Simulation summary

rev-vdW-DF2 predicts that the band of the Si-O stretch of O bonded to Mo and Si (mixed with the Mo-O stretch of O bonded to Mo and Si; one mode per cell) at the reacting site after the step MoO2Cl2 → MoO2Cl* + Cl* on p(2×2) buckled-dimer reconstruction of clean Si(100) (cell area 1.2 nm²) (remark: not checked against measurements; the product may have lower forms) has an integrated IR absorption intensity per cell, polarised along the surface normal of 17 km/mol.

rev-vdW-DF2 gives the band of the Si-O stretch of O bonded to Hf and Si (mixed with the Hf-O stretch of O bonded to Hf and Si; one mode per cell) at the reacting site after the step O-HfCl3* + H2O → O-HfCl2(OH)* + HCl (earlier: HfCl4 binds at O-H and loses Cl as HCl) on α-cristobalite SiO2(101) surface with 4.9 single silanol groups per nm² (cell area 1.6 nm²) (remark: not checked against measurements; the product may have lower forms) an integrated IR absorption intensity per cell, polarised along the surface normal of 190 km/mol.